DFT results

At the r2SCAN level, K<sub>2</sub>ZnO<sub>2</sub> in Ibam, no. 72 shows a mass per unit volume of 3.49 g/cm^3, a formation energy ΔE<sub>cp</sub> relative to the most competing phases of -18 meV/atom and a cohesive energy E<sub>c</sub> of 3.25 eV atom⁻¹. Experimentally, it has a density of 3.36 g/cm³ (single crystal, directly measured, not X-ray).
According to r2SCAN, Cu<sub>2</sub>ZnSiTeSe<sub>3</sub> in Cm, no. 8 has a mass per unit volume of 5.42 g/cm^3, a formation energy ΔE<sub>cp</sub> relative to the most competing phases of 30 meV/atom and a cohesive energy E<sub>c</sub> of 3.38 eV atom⁻¹.
At the r2SCAN level, SrRh<sub>3</sub>Si<sub>2</sub> in Imma, no. 74 shows a mass per unit volume of 7.61 g/cm^3, a formation energy ΔE<sub>cp</sub> relative to the most competing phases of -66 meV/atom, a cohesive energy E<sub>c</sub> of 5.53 eV atom⁻¹ and a Fermi-level density of states of 0.34 per eV per atom.
According to r2SCAN, MnGa<sub>2</sub> in P4/mmm, no. 123 has a mass per unit volume of 6.59 g/cm^3, a formation energy ΔE<sub>cp</sub> relative to the most competing phases of 20 meV/atom, a cohesive energy E<sub>c</sub> of 3.13 eV atom⁻¹ and a Fermi-level density of states of 0.50 per eV per atom.
At the r²SCAN+rVV10 level, Pr<sub>4</sub>BiTe<sub>3</sub> in I4/mmm, no. 139 shows a mass per unit volume of 7.23 g/cm^3, a formation energy ΔE<sub>cp</sub> relative to the most competing phases of -1 meV/atom and a Fermi-level density of states of 0.49 per eV per atom.
At the r2SCAN level, Ta<sub>11</sub>Al<sub>4</sub> in P2/m, no. 10 shows a mass per unit volume of 13.42 g/cm^3, a formation energy ΔE<sub>cp</sub> relative to the most competing phases of 26 meV/atom, a cohesive energy E<sub>c</sub> of 7.01 eV atom⁻¹ and a Fermi-level density of states of 0.64 per eV per atom.
At the r2SCAN level, CaZrO<sub>3</sub> in R3c, no. 161 shows a mass per unit volume of 4.50 g/cm^3, a formation energy ΔE<sub>cp</sub> relative to the most competing phases of 12 meV/atom and a cohesive energy E<sub>c</sub> of 6.84 eV atom⁻¹. Measurements on CaZrO3 (perovskite type, Pnma) find a density of 4.621 g/cm³ (X-ray cell volume).
According to r2SCAN, NaGe<sub>3</sub>P<sub>3</sub> in Pmc2<sub>1</sub>, no. 26 has a mass per unit volume of 3.48 g/cm^3, a formation energy ΔE<sub>cp</sub> relative to the most competing phases of -20 meV/atom and a cohesive energy E<sub>c</sub> of 3.49 eV atom⁻¹.
According to r²SCAN+rVV10, 3C-AlN has a mass per unit volume of 3.27 g/cm^3, a formation energy ΔE<sub>cp</sub> relative to the most competing phases of 25 meV/atom and a cohesive energy E<sub>c</sub> of 5.92 eV atom⁻¹. As measured, AlN (P63mc) has a density of 3.255 g/cm³ (ceramic, 98-99.8% purity) and a cohesive energy of 1113 kJ/mol (heats of formation).
According to r²SCAN+rVV10, Mg<sub>3</sub>HgTe<sub>4</sub> in R3m, no. 160 has a mass per unit volume of 4.81 g/cm^3, a formation energy ΔE<sub>cp</sub> relative to the most competing phases of 7 meV/atom and a cohesive energy E<sub>c</sub> of 2.82 eV atom⁻¹.
According to r²SCAN+rVV10, Ta<sub>2</sub>Ge in Pnma, no. 62 has a mass per unit volume of 14.38 g/cm^3, a formation energy ΔE<sub>cp</sub> relative to the most competing phases of 8 meV/atom, a cohesive energy E<sub>c</sub> of 7.32 eV atom⁻¹ and a Fermi-level density of states of 0.33 per eV per atom.
At the r2SCAN level, YWN<sub>2</sub> in Pnma, no. 62 shows a mass per unit volume of 10.43 g/cm^3, a formation energy ΔE<sub>cp</sub> relative to the most competing phases of -2 meV/atom, a cohesive energy E<sub>c</sub> of 6.67 eV atom⁻¹ and a Fermi-level density of states of 0.06 per eV per atom.
At the r²SCAN+U level, SnV<sub>6</sub>O<sub>12</sub> in R-3, no. 148 shows a mass per unit volume of 5.36 g/cm^3, a formation energy ΔE<sub>cp</sub> relative to the most competing phases of 61 meV/atom and a Fermi-level density of states of 0.25 per eV per atom.
At the r2SCAN level, Y<sub>4</sub>GeSe<sub>3</sub> in I4/mmm, no. 139 shows a mass per unit volume of 5.67 g/cm^3, a formation energy ΔE<sub>cp</sub> relative to the most competing phases of -3 meV/atom, a cohesive energy E<sub>c</sub> of 5.38 eV atom⁻¹ and a Fermi-level density of states of 0.33 per eV per atom.
At the r2SCAN level, YMn2Ge2 in I4/mmm shows a mass per unit volume of 6.30 g/cm^3 and a cohesive energy E<sub>c</sub> of 4.26 eV atom⁻¹. As measured, it has a density of 6.63 g/cm³ (ThCr2Si2 type, powder, 293 K, from lattice constants, neutron diffraction).
At the r2SCAN level, Ru<sub>8</sub>Ir in I4/mmm, no. 139 shows a mass per unit volume of 12.97 g/cm^3, a formation energy ΔE<sub>cp</sub> relative to the most competing phases of 468 meV/atom, a cohesive energy E<sub>c</sub> of 5.95 eV atom⁻¹ and a Fermi-level density of states of 0.94 per eV per atom.